First-principles data

formula; symmetry; method; result
K2Na2NpS4; C2/m; r²SCAN+rVV10; "b-axis hole mass mh,b 2.2 m₀; mh* (12° from c*) 20 m₀; hole mass 12° off the a-axis 40 m₀"
BaZnMnSe3; Cmcm, orthorhombic; r²SCAN+rVV10; "a-axis hole mass mh,a 0.41 m₀; b-axis hole mass mh,b 3.4 m₀; c-axis hole effective mass 5.0 m₀"
NaFe4Mo5O20; P-1; r²SCAN+U; a-axis hole mass mh,a 18 m₀
C10H16Cu3N10Zn; P-1, triclinic; r²SCAN+rVV10; hole effective mass mh* at 17° from the b* axis 16 m₀